Calculated properties

r2SCAN gives a Ga atom (neighbours O at 1.83, 1.86 and 1.93 Å; H at 1.59 Å; nearest metal Ga at 3.12 Å; 1.59 Å from the defect) at an O vacancy holding one H (charge +1; as H on metal; the missing O was bonded to 2 In, 1 Ga and 1 Zn; nearest metals Ga at 1.8 Å, Zn at 2.2 Å, In at 2.6 Å, In at 2.8 Å and Ga at 3.3 Å) in amorphous InGaZnO4 (cooled at 270 K/ps) (remark: such values missed their lab check; a learned potential made the glass) a quadrupole coupling C_Q of ⁷¹Ga of 19.1 MHz and a field-gradient asymmetry η of 0.31.